Within scalar-relativistic Hartree-Fock, an isolated pair of neutral Mg and Sn atoms (lowest electronic state found, classical scattering by the repulsive part of the potential, by centre-of-mass energy) (remark: not checked against measurements) is found to have a momentum-transfer cross section at 100 eV of 3.80 Å², a momentum-transfer cross section at 300 eV of 2.28 Å², a momentum-transfer cross section at 1000 eV of 1.12 Å² and a momentum-transfer cross section at 3000 eV of 0.531 Å².
Within scalar-relativistic CCSD(T), a free pair of neutral rubidium and technetium atoms (lowest electronic state found, classical scattering by the repulsive part of the potential, by centre-of-mass energy) (remark: not checked against measurements; less sure, as one determinant describes the pair poorly) is found to have a momentum-transfer cross section at 100 eV of 4.79 Å², a momentum-transfer cross section at 300 eV of 3.05 Å², a momentum-transfer cross section at 1000 eV of 1.66 Å² and a momentum-transfer cross section at 3000 eV of 0.863 Å².
Within scalar-relativistic ωB97M-V, an isolated pair of neutral Li and O atoms (lowest electronic state found, classical scattering by the repulsive part of the potential, by centre-of-mass energy) (remark: not checked against measurements) is found to have a momentum-transfer cross section at 100 eV of 0.804 Å², a momentum-transfer cross section at 300 eV of 0.352 Å², a momentum-transfer cross section at 1000 eV of 0.123 Å² and a momentum-transfer cross section at 3000 eV of 0.0354 Å².
an isolated pair of neutral B and Au atoms (lowest electronic state found, classical scattering by the repulsive part of the potential, by centre-of-mass energy) was studied in scalar-relativistic CCSD(T) (remark: not checked against measurements), where its momentum-transfer cross section at 100 eV equals 2.60 Å², its momentum-transfer cross section at 300 eV equals 1.56 Å², its momentum-transfer cross section at 1000 eV equals 0.757 Å² and its momentum-transfer cross section at 3000 eV equals 0.344 Å².
Within scalar-relativistic Hartree-Fock, a free pair of neutral aluminum and strontium atoms (lowest electronic state found, classical scattering by the repulsive part of the potential, by centre-of-mass energy) (remark: not checked against measurements) is found to have a momentum-transfer cross section at 100 eV of 4.05 Å², a momentum-transfer cross section at 300 eV of 2.17 Å², a momentum-transfer cross section at 1000 eV of 1.03 Å² and a momentum-transfer cross section at 3000 eV of 0.475 Å².
Within scalar-relativistic PBE0, a free pair of neutral rubidium and iodine atoms (lowest electronic state found, classical scattering by the repulsive part of the potential, by centre-of-mass energy) (remark: not checked against measurements) is found to have a momentum-transfer cross section at 100 eV of 5.88 Å², a momentum-transfer cross section at 300 eV of 3.51 Å², a momentum-transfer cross section at 1000 eV of 1.87 Å² and a momentum-transfer cross section at 3000 eV of 0.982 Å².
a free pair of neutral lutetium and bismuth atoms (lowest electronic state found, classical scattering by the repulsive part of the potential, by centre-of-mass energy) was studied in scalar-relativistic MP2 (remark: not checked against measurements), where its momentum-transfer cross section at 100 eV equals 5.99 Å².
Within scalar-relativistic LDA, a free pair of neutral aluminum and cadmium atoms (lowest electronic state found, classical scattering by the repulsive part of the potential, by centre-of-mass energy) (remark: not checked against measurements) is found to have a momentum-transfer cross section at 100 eV of 3.70 Å², a momentum-transfer cross section at 300 eV of 2.27 Å², a momentum-transfer cross section at 1000 eV of 1.13 Å² and a momentum-transfer cross section at 3000 eV of 0.541 Å².